Computed values

When cleavage of hydrogen from surface-bound COH, with CO and H both staying adsorbed, on NiAl(100) terminated by aluminum is calculated with optB88-vdW//rev-vdW-DF2 (remark: not checked against measurements), the reaction energy (each species adsorbed separately) is -1.39 eV. When the surface reaction Al(C2H5)2* + RuF5* ⟶ Al(C2H5)2F* + RuF4* on the Al/Ru-terminated RuAl(110) slab is calculated with rev-vdW-DF2 (remark: this method puts whole depositions too far uphill), the reaction energy (each species adsorbed separately) is -1.60 eV. We ran RPBE//rev-vdW-DF2 on the cleavage of CH3CHCH* into CH3CCH* and H* on Al/Cu-terminated η2-CuAl(001) (setting with b shortest and a longest) (remark: not checked against measurements) and found that its reaction energy (each species adsorbed separately) is 0.21 eV. We ran rev-vdW-DF2 on the reaction of adsorbed HfBr4 with adsorbed SiH3 to adsorbed HfBr3 and adsorbed SiH3Br on Si-terminated HfSi(210) (axes b < c < a) (remark: this method puts whole depositions too far uphill) and found that its reaction energy (each species adsorbed separately) is 0.30 eV. When the reaction Ni(dmap)2* → Ni(CH3N(CH3)CH2C(CH3)O)(dmap)* + H* on Al-terminated Ni2Al3(10-11) (dmap: 1-dimethylamino-2-propoxide) is calculated with optB88-vdW//rev-vdW-DF2 (remark: this method puts whole depositions too far uphill; a bond is so stretched that an adsorbate may be little more than its pieces), the reaction energy (each species adsorbed separately) is 0.17 eV. We ran optB88-vdW//rev-vdW-DF2 on the decomposition of surface-bound HCOOH to surface-bound HCOO and H on Rh(111) with 3.0 coadsorbed CH2CHCH2 per nm² (in-plane cell area 1.01 nm²) (remark: not checked against measurements) and found that its reaction energy (each species adsorbed separately) is -0.77 eV. When the reaction Sb(CH3)3(g) → Sb(CH3)2* + CH3* (dissociative adsorption) at two atoms of one trimer (bare As and bare As) on clean GaAs(111)B-2×2 (1.66 nm² cell) is calculated with HSE06-D3(BJ)//r2SCAN+rVV10 (remark: not checked against measurements; other bonds change too), the reaction energy (from the separated reactants to the product) is 0.13 eV. When ZrI2* → ZrI* + I* on the Al-terminated D0₂₃ ZrAl3(110) surface is calculated with optB88-vdW//rev-vdW-DF2 (remark: this method puts whole depositions too far uphill), the reaction energy (each species adsorbed separately) is 0.09 eV. We ran ωB97M-V//r2SCAN+rVV10 on the etch step SOCl2(g) → 2 Cl (each on 1 Ti) + SO (on 2 O and 1 Ti) (SOCl2 breaking its S-Cl bond) on (001)-oriented tetragonal SrTiO3 with a clean TiO2-terminated surface (surface area of 1.21 nm² per cell) (remark: not checked against measurements) and found that its reaction energy (from the separated reactants to the product) is -4.20 eV. We ran rev-vdW-DF2 on SiI2CH3* → CH3* + SiI2* on the Si/Ti-terminated C54-TiSi2(131) surface, indexed with a < b < c (remark: not checked against measurements) and found that its reaction energy (each species adsorbed separately) is 0.75 eV. We ran r2SCAN+rVV10//rev-vdW-DF2 on the reaction Hf(NH2)Cp2Cl2* → HfCp2Cl2* + NH2* on Hf/N-terminated HfN(100) (remark: this method puts whole depositions too far uphill; an adsorbate's ring lies on the surface, and has nearly left its metal) and found that its reaction energy (each species adsorbed separately) is 1.00 eV. When the reaction AlH(CH3)2I* + Cu* → AlH(CH3)I* + Cu(CH3)* on Al/Cu-terminated θ-CuAl2(101) is calculated with r2SCAN+rVV10//rev-vdW-DF2 (remark: this method puts whole depositions too far uphill; a bond is so stretched that an adsorbate may be little more than its pieces), the reaction energy (each species adsorbed separately) is 0.27 eV.